monoclinic Hf5C4N (C2/m), (1 0 0) surface plane, 18.7-Å-thick slab by HISS -> density of states within about 0.2 eV of the Fermi level 0.182 states/eV per atom
Mo5Sb4 (I4/m), Si substituting for Sb, 1 in 12 by DFT (PBEsol) -> density of states within about 0.4 eV of the Fermi level 0.604 states/eV per atom
monoclinic Ga8PAs6Sb (Pm), Se_{As} center (site 6 of 6), 1 of 12 replaced by DFT (PBEsol) (remark: doubtful) -> substitution energy 0.13 eV
orthorhombic MgCd2S3 (Immm), (0 1 0) surface plane, 10.7-Å-thick slab by MACE-MPA-0 (machine-learned potential) -> surface energy 0.29 J/m2
tetragonal FeBiO4 (I41md), (1 1 0) surface plane, 4.8-Å-thick slab by DFT (PBEsol) -> largest spin moment on one atom 1.967 μB
tetragonal ScPdAuAg (I-4m2), (1 0 0) surface plane, 6.0-Å-thick slab by HSE06 hybrid DFT -> work function 4.05 eV
tetragonal CoFe (P4mm), V_{Co}⁰ center (site 3 of 4), supercell of 32 atoms, under cobalt-rich conditions by DFT (PBEsol) -> formation energy 1.72 eV
hexagonal Zr5Sb3As (P63/mcm), P_{Sb} center, 1 of 12 replaced by r²SCAN+SOC (remark: doubtful: it includes the strain energy of another functional's geometry) -> substitution energy -0.36 eV
orthorhombic Mg3Zn3Ga2 (Cmcm), (1 1 0) surface plane, 7.7-Å-thick slab by WC -> work function 3.32 eV
monoclinic SrBi2O4 (C2/m), Pd_{Bi} center (site 2 of 2), 1 of 8 replaced by DFT-LDA (remark: doubtful: it includes the strain energy of another functional's geometry) -> substitution energy 2.63 eV
trigonal GaBAs2 (P3m1) by HSE06 hybrid DFT -> formation energy -0.04 eV/atom
hexagonal Y3CuAl3Si2 (P-62m), (10-10) surface plane, 17.8-Å-thick slab by r²SCAN+SOC -> surface energy 1.24 J/m2